Computed values

formula  symmetry  system  method  result  experiment
Pb3ZrTi2O9  P4mm  -  HISS  computed minimum direct band gap 4.346 eV; direction-averaged hole mass m_h (harmonic mean) 0.519 m_e  -
YBr3  C2/m  -  r²SCAN+rVV10  computed minimum direct band gap 4.108 eV  -
LaSnSbO6  P312  -  BLYP  computed minimum direct band gap 3.549 eV  -
alpha-BeO  -  -1% biaxial strain in the (10-10) plane  MN12-SX  computed minimum direct band gap 9.740 eV  unstrained BeO (P63mc): band gap = 10.6 eV